Computed values

Compound	Case	Functional	Result
PbAt2	sheet	TPSS	calculated minimum direct energy gap 2.549 eV
ordered GeSe₀.₅Te₀.₅	isolated sheet	HSEsol	calculated minimum direct energy gap 1.627 eV
lutetium oxybromide	isolated sheet, two layers, turned 180°, Br over O	HSE06+D3	calculated minimum direct energy gap 5.224 eV; adhesion energy between the two layers 0.183 J/m^2
Mg₂Ga₂S₅	isolated sheet, two layers, parallel, S over Ga	r2SCAN+D3(BJ)	calculated minimum direct energy gap 1.915 eV
LaFI₂	isolated sheet, two layers, turned 180°, I over La	HSE06+D3	calculated minimum direct energy gap 3.808 eV; adhesion energy between the two layers 0.138 J/m^2
SnHgSe₂	isolated sheet	HISS	calculated minimum direct energy gap 0.982 eV
SrH₂S₂	isolated sheet, two layers, turned 180°, H over S	HSE06+D3	calculated minimum direct energy gap 4.867 eV; adhesion energy between the two layers 0.157 J/m^2
Te₂Se	isolated sheet, two layers, parallel, Te over Se	HSE12s	calculated minimum direct energy gap 0.837 eV
CaMgSbI	isolated sheet, two layers, parallel, I over Sb	HSE06+D3	calculated minimum direct energy gap 2.733 eV; adhesion energy between the two layers 0.125 J/m^2
boron monoselenide	isolated sheet, two layers, turned 180°, Se over B	DFT-LDA	calculated minimum direct energy gap 2.871 eV
Te2As2S	sheet, two layers, parallel, Te over S	DFT-LDA	calculated minimum direct energy gap 0.886 eV
ZrSeHI	isolated sheet, two layers, parallel, Se over Zr	HSEsol	calculated minimum direct energy gap 0.991 eV
Pb2Bi2S5	sheet, two layers, parallel, S over Bi	rev-vdW-DF2	calculated minimum direct energy gap 0.839 eV
HfSSe	sheet, two layers, turned 180°, Se over Hf	r2SCAN+D3(BJ)	calculated minimum direct energy gap 1.931 eV
NiO2	sheet, two layers, turned 180°, O over Ni	TASK	calculated minimum direct energy gap 1.847 eV
Sb2SSe2	sheet, two layers, turned 180°, Se over S	HSE06+D3	calculated minimum direct energy gap 0.759 eV; adhesion energy between the two layers 0.227 J/m^2